{"compound": "Ru(OH)_ads on ruthenium (10-15)", "method": "rev-vdW-DF2", "shortest bond from adsorbate Ru to surface Ru [Å]": 2.48, "shortest bond from adsorbate O to surface Ru [Å]": 2.19, "Ru-O bond length within the adsorbate [Å]": 2.14, "O-H bond length within the adsorbate [Å]": 0.97}